Crystal  Space group  Case  Functional  Remark  ²⁹Si principal hyperfine coupling constant (smallest in magnitude) [MHz]  Middle principal silicon-29 HFC value by magnitude [MHz]  Largest-magnitude principal value of the ²⁹Si hyperfine tensor [MHz]
4H-SiC  P63mc  As on Si's site next to Sc on Si's site, 4H polytype, charge +1, spin 1/2, on the hexagonal site of Si and the quasi-cubic site of Si, about Cs symmetry, nucleus: Si with 4 C at 1.86 to 1.90 Å, 1.88 Å from the atom with the most spin  hybrid DFT (HSE06)  the isotropic part lacks core polarization  27.0  27.7  28.8
c-silicon  -  substitutional Ga complexed with Cr at an interstitial site, charge 0, spin 5/2, about C3v symmetry, nucleus: Si with 4 Si at 2.32 to 2.42 Å and 1 Cr at 2.50 Å, 2.5 Å from the atom with the most spin, mean of 3 alike  hybrid DFT (HSE06)  the isotropic part lacks core polarization  8.15  8.68  10.3
α-quartz silica  -  Tc dopant on a Si site, charge +1, spin 1, about C2 symmetry, nucleus: Si with 4 O at 1.59 to 1.66 Å, 3.23 Å from the atom with the most spin, mean of 2 alike  hybrid DFT (HSE06)  the isotropic part lacks core polarization  -5.03  -5.39  -8.14
β-silicon nitride  -  Pd dopant on a Si site, charge -1, spin 3/2, about Cs symmetry, nucleus: Si with 4 N at 1.68 to 1.75 Å, 2.96 Å from the atom with the most spin  hybrid DFT (HSE06)  the ground state is unsure; the isotropic part lacks core polarization  1.64  1.93  2.98